DFT results

4H-silicon carbide in P63mc, vacancy–O complex (VSi–OC), in its lowest form at each charge | DFT-HSE06 (remark: not checked against measurements) | P_min (q = -1, EF at VBM), lowest principal value of the elastic dipole tensor Pij (P > 0 for expansion) -5.2 eV | middle of the three eigenvalues of the elastic dipole P, charge state q = -1, Fermi level pinned at the VBM, P > 0 for expansion 0.8 eV | largest principal value of the elastic dipole tensor in charge state -1 with the Fermi level at the VBM (positive for lattice expansion) 4.4 eV
monoclinic ZrO2 in P21/c, Cl on O's site next to interstitial O, in its lowest form at each charge | DFT-r2SCAN (remark: the supercell may bias an open shell's anisotropy; not checked against measurements) | P_min (q = -2, EF at VBM), lowest principal value of the elastic dipole tensor Pij (P > 0 for expansion) 8.4 eV | middle of the three eigenvalues of the elastic dipole P, charge state q = -2, Fermi level pinned at the VBM, P > 0 for expansion 13.6 eV | largest principal value of the elastic dipole tensor in charge state -2 with the Fermi level at the VBM (positive for lattice expansion) 20.7 eV
carbon in Fd-3m, Si–N complex (SiC–NC), in its lowest form at each charge | DFT-HSE06 | P_min (q = -1, EF at VBM), lowest principal value of the elastic dipole tensor Pij (P > 0 for expansion) 7.4 eV | middle of the three eigenvalues of the elastic dipole P, charge state q = -1, Fermi level pinned at the VBM, P > 0 for expansion 25.5 eV | largest principal value of the elastic dipole tensor in charge state -1 with the Fermi level at the VBM (positive for lattice expansion) 58.2 eV
Si2N2O in Cmc21, Al on Si's site, in its lowest form at each charge | HSEsol (remark: not checked against measurements) | P_min (q = -1, EF at VBM), lowest principal value of the elastic dipole tensor Pij (P > 0 for expansion) 5.6 eV | middle of the three eigenvalues of the elastic dipole P, charge state q = -1, Fermi level pinned at the VBM, P > 0 for expansion 7.9 eV | largest principal value of the elastic dipole tensor in charge state -1 with the Fermi level at the VBM (positive for lattice expansion) 10.0 eV
2H-aluminum nitride, Ag on the Al site (AgAl), in its lowest form at each charge | DFT-r2SCAN (remark: not checked against measurements) | P_min (q = -1, EF at VBM), lowest principal value of the elastic dipole tensor Pij (P > 0 for expansion) 3.7 eV | middle of the three eigenvalues of the elastic dipole P, charge state q = -1, Fermi level pinned at the VBM, P > 0 for expansion 18.1 eV | largest principal value of the elastic dipole tensor in charge state -1 with the Fermi level at the VBM (positive for lattice expansion) 18.1 eV
alpha-alumina, Fe on the Al site (FeAl), in its lowest form at each charge | DFT-r2SCAN (remark: the supercell may bias an open shell's anisotropy; not checked against measurements) | P_min (q = +1, EF at VBM), lowest principal value of the elastic dipole tensor Pij (P > 0 for expansion) -2.5 eV | middle of the three eigenvalues of the elastic dipole P, charge state q = +1, Fermi level pinned at the VBM, P > 0 for expansion -1.2 eV | largest principal value of the elastic dipole tensor in charge state +1 with the Fermi level at the VBM (positive for lattice expansion) 6.7 eV
monoclinic hafnium oxide in P21/c, O vacancy (VO), in its lowest form at each charge | DFT-r2SCAN (remark: not checked against measurements) | P_min (q = +2, EF at VBM), lowest principal value of the elastic dipole tensor Pij (P > 0 for expansion) -5.3 eV | middle of the three eigenvalues of the elastic dipole P, charge state q = +2, Fermi level pinned at the VBM, P > 0 for expansion 2.1 eV | largest principal value of the elastic dipole tensor in charge state +2 with the Fermi level at the VBM (positive for lattice expansion) 5.1 eV
alpha-quartz SiO2 in P3221, C on Si's site next to interstitial O, in its lowest form at each charge | DFT-r2SCAN (remark: the supercell may bias an open shell's anisotropy; not checked against measurements) | P_min (q = +1, EF at VBM), lowest principal value of the elastic dipole tensor Pij (P > 0 for expansion) -8.6 eV | middle of the three eigenvalues of the elastic dipole P, charge state q = +1, Fermi level pinned at the VBM, P > 0 for expansion -3.2 eV | largest principal value of the elastic dipole tensor in charge state +1 with the Fermi level at the VBM (positive for lattice expansion) 8.0 eV
zinc-blende ZnS, S vacancy (VS), in its lowest form at each charge | DFT-HSE06 (remark: not checked against measurements) | P_min (q = -1, EF at VBM), lowest principal value of the elastic dipole tensor Pij (P > 0 for expansion) -12.4 eV | middle of the three eigenvalues of the elastic dipole P, charge state q = -1, Fermi level pinned at the VBM, P > 0 for expansion -12.4 eV | largest principal value of the elastic dipole tensor in charge state -1 with the Fermi level at the VBM (positive for lattice expansion) -7.5 eV
C-type yttrium oxide, H in an interstitial position (H_{i}), in its lowest form at each charge | DD-r2SCAN (remark: not checked against measurements) | P_min (q = -1, EF at VBM), lowest principal value of the elastic dipole tensor Pij (P > 0 for expansion) 2.3 eV | middle of the three eigenvalues of the elastic dipole P, charge state q = -1, Fermi level pinned at the VBM, P > 0 for expansion 4.1 eV | largest principal value of the elastic dipole tensor in charge state -1 with the Fermi level at the VBM (positive for lattice expansion) 4.1 eV
beta-Si3N4 in P63/m, interstitial Pt, in its lowest form at each charge | DFT-HSE06 (remark: not checked against measurements) | lowest principal value of the force dipole tensor at defect charge q = 0 (positive when it dilates the crystal) 4.4 eV | P2 (q = 0), elastic dipole tensor eigenvalue with P1 ≤ P2 ≤ P3 (positive for expansion) 4.4 eV | largest principal value of the elastic dipole tensor in charge state 0 (positive for lattice expansion) 8.0 eV
wurtzite zinc oxide in P63mc, Y on the Zn site (YZn), in its lowest form at each charge | DFT-r2SCAN (remark: not checked against measurements) | P_min (q = +1, EF at VBM), lowest principal value of the elastic dipole tensor Pij (P > 0 for expansion) 8.1 eV | middle of the three eigenvalues of the elastic dipole P, charge state q = +1, Fermi level pinned at the VBM, P > 0 for expansion 12.5 eV | largest principal value of the elastic dipole tensor in charge state +1 with the Fermi level at the VBM (positive for lattice expansion) 12.5 eV
InGaZnO4 in P2/m, N on O's site next to a vacancy of In, with its cations ordered, in its lowest form at each charge | DFT-HSE06 (remark: depends on the cell's size; not checked against measurements) | P_min (q = +2, EF at VBM), lowest principal value of the elastic dipole tensor Pij (P > 0 for expansion) -0.3 eV | middle of the three eigenvalues of the elastic dipole P, charge state q = +2, Fermi level pinned at the VBM, P > 0 for expansion 12.4 eV | largest principal value of the elastic dipole tensor in charge state +2 with the Fermi level at the VBM (positive for lattice expansion) 26.7 eV
diamond cubic silicon in Fd-3m, In–B complex (InSi–BSi), in its lowest form at each charge | DD-r2SCAN (remark: the pair may not be bound) | P_min (q = -2, EF at VBM), lowest principal value of the elastic dipole tensor Pij (P > 0 for expansion) -4.2 eV | middle of the three eigenvalues of the elastic dipole P, charge state q = -2, Fermi level pinned at the VBM, P > 0 for expansion -4.2 eV | largest principal value of the elastic dipole tensor in charge state -2 with the Fermi level at the VBM (positive for lattice expansion) -2.4 eV
zinc-blende SiGe in F-43m, vacancy of Ge next to a vacancy of Si, an ordered alloy, in its lowest form at each charge | DFT-HSE06 (remark: the spin is unsure; not checked against measurements) | P_min (q = -2, EF at VBM), lowest principal value of the elastic dipole tensor Pij (P > 0 for expansion) -16.7 eV | middle of the three eigenvalues of the elastic dipole P, charge state q = -2, Fermi level pinned at the VBM, P > 0 for expansion -16.7 eV | largest principal value of the elastic dipole tensor in charge state -2 with the Fermi level at the VBM (positive for lattice expansion) -9.8 eV
L12 Al3Sc in Pm-3m, S on Al's site | RPBE (remark: not checked against measurements) | lowest eigenvalue of the elastic dipole tensor (positive for lattice expansion) -1.2 eV | second-largest principal component of the elastic dipole tensor (positive if the defect expands the lattice) -1.2 eV | P1 (elastic dipole principal values ordered P1 ≥ P2 ≥ P3, positive for dilatation of the crystal) 7.0 eV